Relaxed structures from a DFT study of the ligand transfer F* + AlCl(CH3)2 → Cl* + AlF(CH3)2, which hands Cl to a top Hf atom (originally bonded to 5 F and 3 O) on fluorinated monoclinic HfO2(-111), with 18.3 F per nm²

They can include metastable forms and reference structures, such as a clean host or a free molecule. Learned potentials proposed many of the starting structures, and made any amorphous part.

A slab (AlC2ClF48H6Hf36O48), relaxed in r2SCAN+rVV10 with the first 48 atoms held:
142
Lattice="11.8704 0 0 -4.9449 11.0328 0 0 0 27.5" pbc="T T F"
F 9.338 1.95 6.002
F 3.736 5.632 6
F -1.868 9.308 6
F 6.496 1.331 6.55
F 0.893 5.012 6.549
F 7.156 8.689 6.55
F 2.478 2.904 6.79
F 8.741 6.584 6.793
F 3.136 10.257 6.793
F -0.059 2.375 6.91
F 6.208 6.051 6.912
F 0.603 9.726 6.913
F 7.902 3.656 7.112
F 2.297 7.333 7.113
F -3.308 11.009 7.113
F 10.588 0.273 7.436
F 4.982 3.952 7.436
F -0.624 7.63 7.437
O 4.238 0.622 7.831
Hf 9.644 2.478 7.787
O -1.368 4.301 7.831
Hf 4.039 6.155 7.787
O 4.898 7.978 7.832
Hf -1.566 9.832 7.786
Hf 6.326 0.195 8.047
Hf 0.721 3.875 8.045
Hf 6.986 7.552 8.046
Hf 3.796 2.488 8.232
Hf -1.809 6.166 8.234
Hf 4.457 9.844 8.233
F 8.348 0.873 8.5
F 2.743 4.551 8.499
F -2.862 8.229 8.502
Hf 0.484 0.349 8.714
Hf 6.749 4.027 8.713
Hf 1.143 7.705 8.713
F 1.806 2.053 8.871
O 5.873 2.157 8.941
F 8.072 5.729 8.873
O 0.267 5.835 8.941
F 2.467 9.407 8.875
O 6.533 9.512 8.942
O -0.677 2.062 9.205
O 5.588 5.74 9.205
O -0.017 9.419 9.206
O 8.494 3.226 9.455
O 2.889 6.904 9.455
O -2.716 10.583 9.456
O 3.813 2.893 10.176
O -1.783 6.603 10.163
O 4.463 10.252 10.203
O 6.63 0.203 10.537
O 0.992 3.891 10.488
O 7.259 7.579 10.516
O 0.21 0.258 10.819
O 6.476 3.902 10.816
O 0.876 7.617 10.822
Hf 5.501 1.975 11.124
Hf -0.129 5.664 11.127
O -1.421 4.096 11.224
Hf 6.143 9.352 11.158
O 4.209 0.432 11.279
Hf -0.294 2.328 11.287
Hf 5.973 5.99 11.263
O 4.873 7.767 11.301
Hf 0.397 9.683 11.314
O 9.632 1.673 11.536
Hf 8.54 3.452 11.483
O 4.007 5.362 11.472
Hf 2.92 7.146 11.499
O -1.555 9.061 11.516
Hf -2.671 10.839 11.491
Hf 2.765 3.808 11.709
Hf -2.824 7.491 11.703
Hf 8.407 0.065 11.816
O 8.024 5.508 11.929
O 1.761 1.862 11.969
O 2.44 9.171 12.063
O 1.621 5.583 12.346
O 7.254 1.875 12.42
O -3.924 9.305 12.356
O 4.475 2.905 12.669
O -1.227 6.483 12.668
O 5.095 10.186 12.731
O -0.218 2.748 13.318
O 5.933 6.072 13.314
O 0.506 10.084 13.339
O 2.578 0.084 13.628
O 8.804 3.669 13.603
O 3.257 7.282 13.594
O 8.546 7.277 13.758
O 2.38 3.662 13.858
F 0.155 0.13 13.989
Hf 1.454 1.838 14.038
Hf 7.722 5.425 13.993
F 0.702 7.435 13.971
O 3.037 10.908 14.043
Hf 2.137 9.037 14.167
F 6.274 8.488 14.282
F 6.435 3.683 14.352
O -1.47 8.938 14.425
F 5.479 1.369 14.452
Hf 7.698 1.887 14.546
F -0.144 5.052 14.488
O 9.72 1.515 14.597
Hf 1.946 5.686 14.605
Hf -3.531 9.27 14.591
Hf 4.364 3.342 14.691
Hf -1.319 7.016 14.718
Hf 5.225 10.648 14.88
O 3.957 5.248 15.002
Hf 4.917 6.994 14.987
Hf -0.713 10.727 14.955
Hf -1.398 3.362 15.077
F 4.036 8.987 15.225
F 9.406 5.378 15.332
F 3.15 1.789 15.363
F 0.307 2.132 15.676
F 6.722 6.04 15.651
F 0.903 9.572 15.703
F 2.338 7.343 15.775
F 8.485 3.154 15.968
F -2.989 7.887 16.016
F 6.927 9.921 15.961
F -2.528 10.483 16.002
F 1.689 4.674 16.197
F 7.044 1.102 16.316
F -0.26 6.915 16.299
F 5.117 3.132 16.432
F 4.939 7.285 16.849
F 4.683 0.357 16.858
F -1.047 3.836 16.86
Cl 9.643 0.072 17.156
H 2.349 9.29 17.82
Al 6.19 0.627 17.898
C 1.78 9.903 18.52
H 6.627 3.02 18.668
H 0.896 9.318 18.799
C 6.032 2.18 19.034
H 5.002 2.538 19.103
H 2.39 9.997 19.422
H 6.369 1.954 20.049
